Calculated properties

Al2O3 on Al0.25Ga0.75N(0001), interstitial H (charge +1; 5.4 Å into the Al0.25Ga0.75N from the interface at the N face (000-1) of Al0.25Ga0.75N; nearest its centre are H at 0.0 Å, N at 1.0 Å and Ga at 1.9 Å) in a stack by PBEsol on HSE06 geometries (remark: atoms' shifts narrowly missed their lab check; one small model of the interface; the glass has partly ordered) → initial-state Ga 2p binding-energy shift caused by the defect (mean over 2 atoms 3.4 Å from the defect's centre) 0.38 eV
Si3N4 on the polar faces of GaN, interstitial H (charge -1; 4.6 Å into the GaN from the interface at the N face (000-1) of GaN; nearest its centre are H at 0.0 Å, Ga at 1.8 Å and Ga at 1.9 Å) in a stack by PBEsol on HSE06 geometries (remark: atoms' shifts narrowly missed their lab check; one small model of the interface) → initial-state Ga 2p binding-energy shift caused by the defect (mean over 3 atoms 2.7 Å from the defect's centre) -0.34 eV, initial-state Ga 2p binding-energy shift caused by the defect (mean over 3 atoms 3.7 Å from the defect's centre) -0.43 eV, initial-state N 1s binding-energy shift caused by the defect (one atom 3.8 Å from the defect's centre) -0.41 eV